DFT results

hybrid DFT (HSE06) gives Co substituting for Rh (12-fold site) in Rh3CuGa4 (space group C2/m) (1 in 12) a DOS within ~0.4 eV of EF of 0.198 states/eV per atom. r2SCAN+rVV10 predicts that Ag substituting for Pt in LaPt4Zn (space group F-43m) (sublattice concentration 1/16) has a DOS within ~0.4 eV of EF of 0.362 states/eV per atom. r2SCAN+rVV10 gives a neutral Sc-on-Mn antisite in ScMnRh6 (space group Pmmm) (32-atom cell) a DOS within ~0.4 eV of EF of 0.931 states/eV per atom, a spin polarization around the Fermi energy of 4.96 %, a M_tot per cell of 3.584 μB and a largest local magnetic moment (spin contribution) of 3.845 μB. DFT-PBEsol predicts that Cu2In (space group Cmcm) has a DOS within ~0.4 eV of EF of 0.277 states/eV per atom.